{"compound": "HfNi4P2", "space_group": "P42/mnm", "system": "r2SCAN structure", "method": "r2SCAN + Boltzmann transport with a constant mean free path", "remark": "this method missed its lab check", "low-field ordinary Hall constant at 295 K for a field applied along the a direction (positive if hole-like) [×10⁻¹⁰ m³/C]": 0.738, "low-field ordinary Hall coefficient RH at 295 K for B ∥ c [×10⁻¹⁰ m³/C]": 0.948, "direction-averaged initial slope dρ_H/dB of the ordinary Hall resistivity at 295 K (negative if electron-like) [×10⁻¹⁰ m³/C]": 0.808}
{"compound": "gamma-TiCu", "system": "structure optimized with r2SCAN", "method": "PBEsol + Boltzmann transport with a constant relaxation time", "remark": "the same calculation in r2SCAN missed its lab check on Hall coefficients for a constant mean free path; a component's sign depends on the scattering that is assumed", "low-field ordinary Hall constant at 295 K for a field applied along the a direction (positive if hole-like) [×10⁻¹⁰ m³/C]": 0.278, "low-field ordinary Hall coefficient RH at 295 K for B ∥ c [×10⁻¹⁰ m³/C]": 0.566, "direction-averaged initial slope dρ_H/dB of the ordinary Hall resistivity at 295 K (negative if electron-like) [×10⁻¹⁰ m³/C]": 0.374}
{"compound": "LaNiGa₂", "space_group": "Cmmm", "system": "structure optimized with r2SCAN, axes chosen so that b > c > a", "method": "LAK + Boltzmann transport with a constant relaxation time", "remark": "the same calculation in r2SCAN missed its lab check on Hall coefficients for a constant mean free path; so anisotropic that a polycrystal's value can lie far from the mean", "low-field ordinary Hall constant at 295 K for a field applied along the a direction (positive if hole-like) [×10⁻¹⁰ m³/C]": -0.428, "weak-field ordinary Hall coefficient at 295 K with the magnetic field along the b axis [×10⁻¹⁰ m³/C]": 0.833, "low-field ordinary Hall coefficient RH at 295 K for B ∥ c [×10⁻¹⁰ m³/C]": 5.40, "direction-averaged initial slope dρ_H/dB of the ordinary Hall resistivity at 295 K (negative if electron-like) [×10⁻¹⁰ m³/C]": 1.94}
{"compound": "BaPd₂P₂", "space_group": "P4/mmm", "system": "structure optimized with r2SCAN", "method": "LAK + Boltzmann transport with a constant relaxation time", "remark": "the same calculation in r2SCAN missed its lab check on Hall coefficients for a constant mean free path; so anisotropic that a polycrystal's value can lie far from the mean", "low-field ordinary Hall constant at 295 K for a field applied along the a direction (positive if hole-like) [×10⁻¹⁰ m³/C]": 3.91, "low-field ordinary Hall coefficient RH at 295 K for B ∥ c [×10⁻¹⁰ m³/C]": -0.613, "direction-averaged initial slope dρ_H/dB of the ordinary Hall resistivity at 295 K (negative if electron-like) [×10⁻¹⁰ m³/C]": 2.40}
{"compound": "B2 MgTl", "space_group": "Pm-3m", "system": "r2SCAN structure", "method": "r2SCAN + Boltzmann transport with a constant mean free path", "remark": "this method missed its lab check; the bands' parts of the mean Hall coefficient nearly cancel, so unequal scattering could change even its sign", "weak-field ordinary Hall coefficient at 295 K [×10⁻¹⁰ m³/C]": -0.505}
{"compound": "Y₂ReC₂", "space_group": "Pnma", "system": "r2SCAN-optimized geometry with lattice parameters b < a < c", "method": "r2SCAN + spin-orbit coupling + Boltzmann transport with a constant relaxation time", "remark": "the same calculation in r2SCAN missed its lab check on Hall coefficients for a constant mean free path; the mean Hall coefficient's sign depends on the scattering that is assumed", "low-field ordinary Hall constant at 295 K for a field applied along the a direction (positive if hole-like) [×10⁻¹⁰ m³/C]": -3.83, "weak-field ordinary Hall coefficient at 295 K with the magnetic field along the b axis [×10⁻¹⁰ m³/C]": 14.6, "low-field ordinary Hall coefficient RH at 295 K for B ∥ c [×10⁻¹⁰ m³/C]": -8.17, "direction-averaged initial slope dρ_H/dB of the ordinary Hall resistivity at 295 K (negative if electron-like) [×10⁻¹⁰ m³/C]": 0.861}
{"compound": "Cu₂Al₃", "space_group": "P3̄m1", "system": "structure optimized with r2SCAN", "method": "LAK + Boltzmann transport with a constant mean free path", "remark": "the same calculation in r2SCAN missed its lab check", "low-field ordinary Hall constant at 295 K for a field applied along the a direction (positive if hole-like) [×10⁻¹⁰ m³/C]": 3.19, "low-field ordinary Hall coefficient RH at 295 K for B ∥ c [×10⁻¹⁰ m³/C]": 2.26, "direction-averaged initial slope dρ_H/dB of the ordinary Hall resistivity at 295 K (negative if electron-like) [×10⁻¹⁰ m³/C]": 2.88}
{"compound": "MoB", "space_group": "I41/amd", "system": "r2SCAN structure", "method": "r2SCAN + spin-orbit coupling + Boltzmann transport with a constant mean free path", "remark": "the same calculation in r2SCAN missed its lab check", "low-field ordinary Hall constant at 295 K for a field applied along the a direction (positive if hole-like) [×10⁻¹⁰ m³/C]": -1.44, "low-field ordinary Hall coefficient RH at 295 K for B ∥ c [×10⁻¹⁰ m³/C]": -0.754, "direction-averaged initial slope dρ_H/dB of the ordinary Hall resistivity at 295 K (negative if electron-like) [×10⁻¹⁰ m³/C]": -1.21}
{"compound": "hcp elemental cadmium", "space_group": "P6₃/mmc", "system": "structure optimized with r2SCAN", "method": "HSE06 + Boltzmann transport with a constant relaxation time", "remark": "the same calculation in r2SCAN missed its lab check on Hall coefficients for a constant mean free path; the mean Hall coefficient's sign depends on the scattering that is assumed", "low-field ordinary Hall constant at 295 K for a field applied along the a direction (positive if hole-like) [×10⁻¹⁰ m³/C]": -0.929, "low-field ordinary Hall coefficient RH at 295 K for B ∥ c [×10⁻¹⁰ m³/C]": 1.53, "direction-averaged initial slope dρ_H/dB of the ordinary Hall resistivity at 295 K (negative if electron-like) [×10⁻¹⁰ m³/C]": -0.109}
{"compound": "LuNiSn", "space_group": "Pnma", "system": "r2SCAN-optimized geometry with lattice parameters b < a < c", "method": "r2SCAN + spin-orbit coupling + Boltzmann transport with a constant mean free path", "remark": "the same calculation in r2SCAN missed its lab check", "low-field ordinary Hall constant at 295 K for a field applied along the a direction (positive if hole-like) [×10⁻¹⁰ m³/C]": 4.86, "weak-field ordinary Hall coefficient at 295 K with the magnetic field along the b axis [×10⁻¹⁰ m³/C]": 0.055, "low-field ordinary Hall coefficient RH at 295 K for B ∥ c [×10⁻¹⁰ m³/C]": 1.94, "direction-averaged initial slope dρ_H/dB of the ordinary Hall resistivity at 295 K (negative if electron-like) [×10⁻¹⁰ m³/C]": 2.29}
{"compound": "KNb₄O₅F", "space_group": "P4/mmm", "system": "structure optimized with r2SCAN", "method": "r2SCAN + Boltzmann transport with a constant mean free path", "remark": "this method missed its lab check; a component's sign depends on the scattering that is assumed; so anisotropic that a polycrystal's value can lie far from the mean", "low-field ordinary Hall constant at 295 K for a field applied along the a direction (positive if hole-like) [×10⁻¹⁰ m³/C]": -3.38, "low-field ordinary Hall coefficient RH at 295 K for B ∥ c [×10⁻¹⁰ m³/C]": -3.55, "direction-averaged initial slope dρ_H/dB of the ordinary Hall resistivity at 295 K (negative if electron-like) [×10⁻¹⁰ m³/C]": -3.44}
{"compound": "ZrNi₄Zn", "space_group": "F4̄3m", "system": "structure optimized with r2SCAN", "method": "r2SCAN + Boltzmann transport with a constant relaxation time", "remark": "this method missed its lab check on Hall coefficients for a constant mean free path", "weak-field ordinary Hall coefficient at 295 K [×10⁻¹⁰ m³/C]": 3.49}
{"compound": "Li₂RhGa", "space_group": "F4̄3m", "method": "PBEsol + Boltzmann transport with electron-phonon scattering", "remark": "the same calculation in r2SCAN missed its lab check on Hall coefficients for a constant mean free path", "weak-field ordinary Hall coefficient at 295 K [×10⁻¹⁰ m³/C]": 0.330, "Hall mobility limited by electron-phonon scattering at T = 295 K [cm2/V·s]": 4.3}
{"compound": "BaPd₂Sb₂", "space_group": "I4/mmm", "system": "structure optimized with r2SCAN", "method": "LAK + Boltzmann transport with a constant relaxation time", "remark": "the same calculation in r2SCAN missed its lab check on Hall coefficients for a constant mean free path; without dispersion, so weakly bound layers or chains may lie too far apart", "low-field ordinary Hall constant at 295 K for a field applied along the a direction (positive if hole-like) [×10⁻¹⁰ m³/C]": 2.43, "low-field ordinary Hall coefficient RH at 295 K for B ∥ c [×10⁻¹⁰ m³/C]": -0.657, "direction-averaged initial slope dρ_H/dB of the ordinary Hall resistivity at 295 K (negative if electron-like) [×10⁻¹⁰ m³/C]": 1.40}
{"compound": "Ca₃Al₂Ge₂", "space_group": "Immm", "system": "r2SCAN-relaxed structure, a < b < c", "method": "LAK + Boltzmann transport with a constant mean free path", "remark": "the same calculation in r2SCAN missed its lab check; a component's sign depends on the scattering that is assumed; so anisotropic that a polycrystal's value can lie far from the mean", "low-field ordinary Hall constant at 295 K for a field applied along the a direction (positive if hole-like) [×10⁻¹⁰ m³/C]": 3.01, "weak-field ordinary Hall coefficient at 295 K with the magnetic field along the b axis [×10⁻¹⁰ m³/C]": -0.056, "low-field ordinary Hall coefficient RH at 295 K for B ∥ c [×10⁻¹⁰ m³/C]": 4.12, "direction-averaged initial slope dρ_H/dB of the ordinary Hall resistivity at 295 K (negative if electron-like) [×10⁻¹⁰ m³/C]": 2.36}
{"compound": "Ni₁₃In₉", "space_group": "C2/m", "system": "structure optimized with r2SCAN, axes chosen so that a > c > b", "method": "LAK + Boltzmann transport with a constant relaxation time", "remark": "the same calculation in r2SCAN missed its lab check on Hall coefficients for a constant mean free path", "direction-averaged initial slope dρ_H/dB of the ordinary Hall resistivity at 295 K (negative if electron-like) [×10⁻¹⁰ m³/C]": -0.393}
{"compound": "YAu₃", "space_group": "Pmmn", "system": "structure optimized with r2SCAN, axes chosen so that b > c > a", "method": "PBEsol + Boltzmann transport with a constant mean free path", "remark": "the same calculation in r2SCAN missed its lab check; the mean Hall coefficient's sign depends on the scattering that is assumed", "low-field ordinary Hall constant at 295 K for a field applied along the a direction (positive if hole-like) [×10⁻¹⁰ m³/C]": -0.680, "weak-field ordinary Hall coefficient at 295 K with the magnetic field along the b axis [×10⁻¹⁰ m³/C]": 0.481, "low-field ordinary Hall coefficient RH at 295 K for B ∥ c [×10⁻¹⁰ m³/C]": 3.06, "direction-averaged initial slope dρ_H/dB of the ordinary Hall resistivity at 295 K (negative if electron-like) [×10⁻¹⁰ m³/C]": 0.953}
{"compound": "Hf₅Pd₉P₇", "space_group": "Amm2", "system": "structure optimized with r2SCAN, axes chosen so that b > c > a", "method": "PBEsol + Boltzmann transport with a constant mean free path", "remark": "the same calculation in r2SCAN missed its lab check; so anisotropic that a polycrystal's value can lie far from the mean", "low-field ordinary Hall constant at 295 K for a field applied along the a direction (positive if hole-like) [×10⁻¹⁰ m³/C]": -23.0, "weak-field ordinary Hall coefficient at 295 K with the magnetic field along the b axis [×10⁻¹⁰ m³/C]": 7.13, "low-field ordinary Hall coefficient RH at 295 K for B ∥ c [×10⁻¹⁰ m³/C]": 23.1, "direction-averaged initial slope dρ_H/dB of the ordinary Hall resistivity at 295 K (negative if electron-like) [×10⁻¹⁰ m³/C]": 2.40}
{"compound": "Cu₂ScAl", "space_group": "Fm3̄m", "system": "structure optimized with r2SCAN", "method": "r2SCAN + Boltzmann transport with a constant mean free path", "remark": "this method missed its lab check", "weak-field ordinary Hall coefficient at 295 K [×10⁻¹⁰ m³/C]": 2.72}
{"compound": "BaIr₂In₉", "space_group": "P6/mmm", "system": "structure optimized with r2SCAN", "method": "r2SCAN + spin-orbit coupling + Boltzmann transport with a constant mean free path", "remark": "the same calculation in r2SCAN missed its lab check", "low-field ordinary Hall constant at 295 K for a field applied along the a direction (positive if hole-like) [×10⁻¹⁰ m³/C]": 17.0, "low-field ordinary Hall coefficient RH at 295 K for B ∥ c [×10⁻¹⁰ m³/C]": 1.76, "direction-averaged initial slope dρ_H/dB of the ordinary Hall resistivity at 295 K (negative if electron-like) [×10⁻¹⁰ m³/C]": 11.9}
{"compound": "MgPd₂", "space_group": "Pnma", "system": "r2SCAN-optimized geometry with lattice parameters b < a < c", "method": "HSE06 + Boltzmann transport with a constant mean free path", "remark": "the same calculation in r2SCAN missed its lab check; so anisotropic that a polycrystal's value can lie far from the mean", "low-field ordinary Hall constant at 295 K for a field applied along the a direction (positive if hole-like) [×10⁻¹⁰ m³/C]": -5.59, "weak-field ordinary Hall coefficient at 295 K with the magnetic field along the b axis [×10⁻¹⁰ m³/C]": -1.97, "low-field ordinary Hall coefficient RH at 295 K for B ∥ c [×10⁻¹⁰ m³/C]": -1.36, "direction-averaged initial slope dρ_H/dB of the ordinary Hall resistivity at 295 K (negative if electron-like) [×10⁻¹⁰ m³/C]": -2.98}
{"compound": "NiPd₂Te₂", "space_group": "Ibam", "system": "r²SCAN geometry, c < a < b setting", "method": "PBEsol + Boltzmann transport with a constant relaxation time", "remark": "the same calculation in r2SCAN missed its lab check on Hall coefficients for a constant mean free path; the mean Hall coefficient's sign depends on the scattering that is assumed", "low-field ordinary Hall constant at 295 K for a field applied along the a direction (positive if hole-like) [×10⁻¹⁰ m³/C]": 6.81, "weak-field ordinary Hall coefficient at 295 K with the magnetic field along the b axis [×10⁻¹⁰ m³/C]": -1.87, "low-field ordinary Hall coefficient RH at 295 K for B ∥ c [×10⁻¹⁰ m³/C]": -0.214, "direction-averaged initial slope dρ_H/dB of the ordinary Hall resistivity at 295 K (negative if electron-like) [×10⁻¹⁰ m³/C]": 1.58}
{"compound": "TaRu", "space_group": "P4/mmm", "system": "r2SCAN structure", "method": "PBEsol + Boltzmann transport with a constant relaxation time", "remark": "the same calculation in r2SCAN missed its lab check on Hall coefficients for a constant mean free path; the lattice has imaginary phonons at 295 K in one or more functionals; the mean Hall coefficient's sign depends on the scattering that is assumed", "low-field ordinary Hall constant at 295 K for a field applied along the a direction (positive if hole-like) [×10⁻¹⁰ m³/C]": 0.240, "low-field ordinary Hall coefficient RH at 295 K for B ∥ c [×10⁻¹⁰ m³/C]": 0.387, "direction-averaged initial slope dρ_H/dB of the ordinary Hall resistivity at 295 K (negative if electron-like) [×10⁻¹⁰ m³/C]": 0.289}
{"compound": "4H hexagonal metallic silver", "method": "r2SCAN + Boltzmann transport with electron-phonon scattering", "remark": "this method missed its lab check on Hall coefficients for a constant mean free path", "low-field ordinary Hall constant at 295 K for a field applied along the a direction (positive if hole-like) [×10⁻¹⁰ m³/C]": -1.00, "low-field ordinary Hall coefficient RH at 295 K for B ∥ c [×10⁻¹⁰ m³/C]": -0.758, "direction-averaged initial slope dρ_H/dB of the ordinary Hall resistivity at 295 K (negative if electron-like) [×10⁻¹⁰ m³/C]": -0.921, "phonon-limited Hall mobility at 295 K from direction-averaged transport coefficients [cm2/V·s]": 48}
{"compound": "AlB2-type CaGa2", "space_group": "P6/mmm", "system": "r2SCAN structure", "method": "HSE06 + Boltzmann transport with a constant relaxation time", "remark": "the same calculation in r2SCAN missed its lab check on Hall coefficients for a constant mean free path; the lattice has imaginary phonons at 295 K in one or more functionals; a component's sign depends on the scattering that is assumed", "low-field ordinary Hall constant at 295 K for a field applied along the a direction (positive if hole-like) [×10⁻¹⁰ m³/C]": -1.32, "low-field ordinary Hall coefficient RH at 295 K for B ∥ c [×10⁻¹⁰ m³/C]": 12.5, "direction-averaged initial slope dρ_H/dB of the ordinary Hall resistivity at 295 K (negative if electron-like) [×10⁻¹⁰ m³/C]": 3.27}
{"compound": "CaAg₂Ge₂", "space_group": "I4/mmm", "system": "structure optimized with r2SCAN", "method": "r2SCAN + Boltzmann transport with a constant mean free path", "remark": "this method missed its lab check; the mean Hall coefficient's sign depends on the scattering that is assumed; the bands' parts of the mean Hall coefficient nearly cancel, so unequal scattering could change even its sign", "low-field ordinary Hall constant at 295 K for a field applied along the a direction (positive if hole-like) [×10⁻¹⁰ m³/C]": 0.347, "low-field ordinary Hall coefficient RH at 295 K for B ∥ c [×10⁻¹⁰ m³/C]": -0.072, "direction-averaged initial slope dρ_H/dB of the ordinary Hall resistivity at 295 K (negative if electron-like) [×10⁻¹⁰ m³/C]": 0.208}
{"compound": "LiCaGe2", "space_group": "Pnma", "system": "r2SCAN structure, axes b < a < c", "method": "r2SCAN + spin-orbit coupling + Boltzmann transport with a constant relaxation time", "remark": "the same calculation in r2SCAN missed its lab check on Hall coefficients for a constant mean free path; so anisotropic that a polycrystal's value can lie far from the mean", "low-field ordinary Hall constant at 295 K for a field applied along the a direction (positive if hole-like) [×10⁻¹⁰ m³/C]": 4.91, "weak-field ordinary Hall coefficient at 295 K with the magnetic field along the b axis [×10⁻¹⁰ m³/C]": 14.5, "low-field ordinary Hall coefficient RH at 295 K for B ∥ c [×10⁻¹⁰ m³/C]": 5.32, "direction-averaged initial slope dρ_H/dB of the ordinary Hall resistivity at 295 K (negative if electron-like) [×10⁻¹⁰ m³/C]": 8.23}
{"compound": "ZrPtAl", "space_group": "P6̄2c", "system": "structure optimized with r2SCAN", "method": "HSE06 + Boltzmann transport with a constant relaxation time", "remark": "the same calculation in r2SCAN missed its lab check on Hall coefficients for a constant mean free path; so anisotropic that a polycrystal's value can lie far from the mean", "low-field ordinary Hall constant at 295 K for a field applied along the a direction (positive if hole-like) [×10⁻¹⁰ m³/C]": -1.32, "low-field ordinary Hall coefficient RH at 295 K for B ∥ c [×10⁻¹⁰ m³/C]": 27.9, "direction-averaged initial slope dρ_H/dB of the ordinary Hall resistivity at 295 K (negative if electron-like) [×10⁻¹⁰ m³/C]": 8.42}
{"compound": "Mg3Sn", "space_group": "P63/mmc", "system": "r2SCAN structure", "method": "r2SCAN + Boltzmann transport with a constant mean free path", "remark": "this method missed its lab check; a component's sign depends on the scattering that is assumed; the bands' parts of the mean Hall coefficient nearly cancel, so unequal scattering could change even its sign", "low-field ordinary Hall constant at 295 K for a field applied along the a direction (positive if hole-like) [×10⁻¹⁰ m³/C]": -2.10, "low-field ordinary Hall coefficient RH at 295 K for B ∥ c [×10⁻¹⁰ m³/C]": -0.725, "direction-averaged initial slope dρ_H/dB of the ordinary Hall resistivity at 295 K (negative if electron-like) [×10⁻¹⁰ m³/C]": -1.65}
{"compound": "MoSi2-type Hf2Cu", "space_group": "I4/mmm", "system": "r2SCAN structure", "method": "r2SCAN + spin-orbit coupling + Boltzmann transport with a constant mean free path", "remark": "the same calculation in r2SCAN missed its lab check; a component's sign depends on the scattering that is assumed", "low-field ordinary Hall constant at 295 K for a field applied along the a direction (positive if hole-like) [×10⁻¹⁰ m³/C]": 0.303, "low-field ordinary Hall coefficient RH at 295 K for B ∥ c [×10⁻¹⁰ m³/C]": -0.634, "direction-averaged initial slope dρ_H/dB of the ordinary Hall resistivity at 295 K (negative if electron-like) [×10⁻¹⁰ m³/C]": -0.009}
{"compound": "rhodium monogermanide (RhGe)", "space_group": "Pnma", "system": "r2SCAN-optimized geometry with lattice parameters b < a < c", "method": "PBEsol + Boltzmann transport with a constant relaxation time", "remark": "the same calculation in r2SCAN missed its lab check on Hall coefficients for a constant mean free path; a component's sign depends on the scattering that is assumed; so anisotropic that a polycrystal's value can lie far from the mean", "low-field ordinary Hall constant at 295 K for a field applied along the a direction (positive if hole-like) [×10⁻¹⁰ m³/C]": 3.51, "weak-field ordinary Hall coefficient at 295 K with the magnetic field along the b axis [×10⁻¹⁰ m³/C]": -1.27, "low-field ordinary Hall coefficient RH at 295 K for B ∥ c [×10⁻¹⁰ m³/C]": 3.52, "direction-averaged initial slope dρ_H/dB of the ordinary Hall resistivity at 295 K (negative if electron-like) [×10⁻¹⁰ m³/C]": 1.92}
{"compound": "LiCu₂Ge", "space_group": "Fm3̄m", "system": "structure optimized with r2SCAN", "method": "r2SCAN + Boltzmann transport with a constant relaxation time", "remark": "this method missed its lab check on Hall coefficients for a constant mean free path", "weak-field ordinary Hall coefficient at 295 K [×10⁻¹⁰ m³/C]": 1.31}